Computed values

At the TASK level, C on Si's site with added F near the interface of nitrided SiO2 on the polar faces of 4H-SiC (5.8 Å deep on the 4H-SiC side of interface 1, nitrided SiO₂/Si-face 4H-SiC(0001)) (remark: one site in one model; shallow levels aren't counted) shows a stable charge with the Fermi level at the VBM of 4H-SiC of 1 e and a stable charge with the Fermi level at the CBM of 4H-SiC of -1 e.